TASK predicts that a neutral Sn vacancy in SnSi6 (C2/m) (42-atom cell) has a net spin magnetization integrated over the cell of 2 μB and a maximum atom-resolved spin moment of 0.275 μB.

HSE gives neutral S_Sn (next to 2 Se and 4 Te) in Sn2SSeTe2 (C2/m, no. 12) (36-site supercell) a mean density of states in a window of roughly ±0.4 eV centred on EF of 0.137 states/eV per atom.

GGA-PBEsol predicts that a (110)-oriented RuPu surface (Pm-3m, no. 221) (t_film = 9.4 Å) (remark: doubtful) has a magnetization M of 2.17 μ_B/atom.

DD-r2SCANH gives Br_Te in PdLi2TeO6 (R3, no. 146) (1 in every 4 substituted) a computed HOMO-LUMO gap of 2.427 eV, a net spin magnetization integrated over the cell of 1 μB and a maximum atom-resolved spin moment of 0.264 μB.